First-principles data

[one-shot HSE06 on r2SCAN+rVV10 orbitals and geometries] free-standing (011) slab of polar orthorhombic (Pca21) HfO2 with 8 cation layers, polar c axis, NH2⁻ groups added to the positive face and H⁺ ions to the negative face, 1 of each per 37 Å² surface cell (remark: this method missed its lab check; sensitive to the arrangement of H; the k-mesh can miss a band edge): E_vac − E_VBM(bulk) at the positive polar surface = 7.91 eV, ionisation potential from the bulk valence band maximum at the negatively polarised face = 6.95 eV
[HSE06 on r2SCAN+rVV10 geometries] a free-standing (100) film of 5 cation layers cut from tetragonal (P42/nmc) ZrO2, indexed on a 3.6 × 3.6 × 5.2 Å cell, bare (remark: this method missed its lab check; the k-mesh can miss a band edge): mean bulk-based ionization potential (IP) of the top and bottom surfaces = 6.71 eV
[r2SCAN+rVV10] free-standing (100) slab of polar orthorhombic (Pca21) Hf0.5Zr0.5O2 with 4 cation layers, P ∥ c, alternating Hf/Zr planes, unpassivated (remark: not checked against measurements; it may have no barrier to the lower form; only metastable; the k-mesh can miss a band edge): ionization energy at the positive polar face = 7.54 eV, IP on the negative side of the polarization = 7.59 eV, electron affinity of the positive polar surface = 3.48 eV, electron affinity of the negative polar surface = 3.53 eV, calculated Eg (counting any surface states) = 4.05 eV